First-principles data

formula; symmetry; system; theory; remark; result
Co2RhFe3(110) surface; P4/mmm; d_slab = 4.0 Å; HSE06; -; "density of states within about 0.2 eV of the Fermi level 0.307 states/eV per atom; spin polarisation near the Fermi level -14.95 %; largest spin moment on one atom 3.458 μB"
Ag2Au4Pd5(010) surface; P-1; d_slab = 14.5 Å; N12; -; density of states within about 0.2 eV of the Fermi level 0.543 states/eV per atom
AlAg2Y3; P4/mmm; -; LDA; -; density of states within about 0.2 eV of the Fermi level 0.717 states/eV per atom
Pt5Mn(100) surface; Cmmm; d_slab = 7.7 Å; r²SCAN; -; "density of states within about 0.2 eV of the Fermi level 0.977 states/eV per atom; spin polarisation near the Fermi level 14.56 %; largest spin moment on one atom 4.250 μB"
Al3CuZr3Si2(10-10) surface; P-62m; d_slab = 17.4 Å; optB88-vdW; -; density of states within about 0.2 eV of the Fermi level 0.511 states/eV per atom
WTa3HfC5(110) surface; I4mm; d_slab = 6.7 Å; HSE06; -; density of states within about 0.2 eV of the Fermi level 0.274 states/eV per atom
GaCo4Y4(010) surface; C2/m; d_slab = 6.0 Å; HSE06; -; "density of states within about 0.2 eV of the Fermi level 0.420 states/eV per atom; spin polarisation near the Fermi level 1.07 %; largest spin moment on one atom 1.928 μB"
Ag2LaSi2(100) surface; I4/mmm; d_slab = 4.3 Å; SCAN+rVV10; -; density of states within about 0.2 eV of the Fermi level 0.396 states/eV per atom
Ni4GeSi(100) surface; Pmn21; d_slab = 7.5 Å; EV93; -; density of states within about 0.2 eV of the Fermi level 0.675 states/eV per atom
InAuNi2Sb(11-20) surface; P3m1; d_slab = 8.5 Å; rVV10; -; density of states within about 0.2 eV of the Fermi level 0.557 states/eV per atom
WNbB(001) surface; Cmcm; d_slab = 4.7 Å; MGGAC; -; density of states within about 0.2 eV of the Fermi level 0.388 states/eV per atom
Sn2Ag4Ba3; C2/m; -; r²SCAN; -; "density of states within about 0.2 eV of the Fermi level 0.525 states/eV per atom; shear modulus (Hill average) 12.04 GPa; Young's modulus (Hill average) 32.63 GPa; Poisson's ratio (Hill average) 0.355; longitudinal speed of sound in a polycrystal 2.942 km/s; transverse speed of sound in a polycrystal 1.393 km/s"
Mg4Sc5Rh; P4/mmm; (101) surface, 9.6 Å film; HSE06; doubtful; density of states within about 0.2 eV of the Fermi level 0.832 states/eV per atom
Al3Cu7; C2/m; -; PBEsol; -; "density of states within about 0.2 eV of the Fermi level 0.266 states/eV per atom; shear modulus (Hill average) 48.17 GPa; Young's modulus (Hill average) 130.4 GPa; Poisson's ratio (Hill average) 0.353; longitudinal speed of sound in a polycrystal 5.439 km/s; transverse speed of sound in a polycrystal 2.590 km/s"
Ga3NAsSb; Imm2; (100) surface, 7.5 Å film; PBEsol; -; density of states within about 0.2 eV of the Fermi level 0.139 states/eV per atom
In3Pd2Ca2; -; thin (110)-oriented layer, approximately 8 Å thick, indexed in the ordered unit cell, with Li on the outermost Ca sites; PBEsol; -; density of states within about 0.2 eV of the Fermi level 0.519 states/eV per atom